DFT results

[HSE06] Cd2ZnSSe2 (110) (space group Cmc21, orthorhombic), 12.4-Å-thick slab: average distance from each atom to its closest neighbor = 2.449 Å, distance between the top and bottom atomic planes of the slab = 12.69 Å, shortest interatomic distance = 2.354 Å
[PBEsol] PbCdSnTe3 (010) (space group Imm2, orthorhombic), 12.6-Å-thick slab: surface energy γ = 0.20 J/m^2
[r2SCAN] Sc4HfAl2 (10-11) (space group R-3m, rhombohedral), 8.2-Å-thick slab: average distance from each atom to its closest neighbor = 2.790 Å, distance between the top and bottom atomic planes of the slab = 7.584 Å, shortest interatomic distance = 2.678 Å
[r2SCAN+D3(BJ)] Hf2SnS6 (space group P-31m, trigonal), two-dimensional (2D) nanosheet, layer count 1: electron effective mass m* = 0.38 m_e